Simulation summary

With DFT (r2SCAN), we obtain for an O atom (bonded to 2 In, 1 Ga and 1 Zn; 3.16 Å from the defect) at an O vacancy holding two H (charge 0; as two H on metals; the missing O was bonded to 2 In and 2 Zn; nearest metals In at 2.0 Å, Zn at 2.2 Å, In at 2.3 Å, Zn at 2.5 Å and Zn at 3.5 Å) in amorphous InGaZnO4 of low density (5.53 g/cm³) (remark: not checked against measurements; a learned potential made the glass; with the core hole its sign may differ) an initial-state ΔBE(O 1s) vs. the O mean in the defect-free film of 0.74 eV and an initial-state O 1s core-level binding energy shift relative to the same atom in the defect-free structure of -0.12 eV.